Calculated properties

crystal, symmetry, case, method, remark, principal ²⁷Al hyperfine value (smallest in size) [MHz], principal ²⁷Al hyperfine value (middle in size) [MHz], principal ²⁷Al hyperfine value (largest in size) [MHz]
wurtzite AlN, P63mc, "Li on Al's site next to S on N's site, charge +2, spin 3/2, about C3v symmetry, nucleus: Al with 4 N at 1.85 to 1.94 Å and 1 Li at 2.58 Å, 1.94 Å from the atom with the most spin, mean of 3 alike", DFT-HSE06, the ground state is unsure; the isotropic part lacks core polarization, -5.88, -8.44, -8.55